compound & symmetry & functional & net magnetic moment [μB per atom] \\
\hline
InTaSe2 & P-6m2 & r2SCAN+rVV10 & 0.00 \\
NaLi$_{2}$Sr$_{8}$Cu$_{2}$Si$_{4}$I$_{2}$Cl$_{3}$ & R$\bar{3}$m & r2SCAN+rVV10 & 0.00 \\
GaIr(BO$_{3}$)$_{2}$ & R$\bar{3}$ & r2SCAN & 0.00 \\
Ga$_{16}$As$_{15}$N & I$\bar{4}$3m & r2SCAN & 0.00 \\
TiRuCl6 & Fdd2 & r2SCAN+U & 0.00 \\
BiSbSe2S & P-6m2 & r2SCAN+D4 & 0.00 \\
YZrRe2Os2 & C2/m & r2SCAN & 0.00 \\
Si$_{3}$S$_{5}$ & P$\bar{1}$ & r2SCAN+rVV10 & 0.00 \\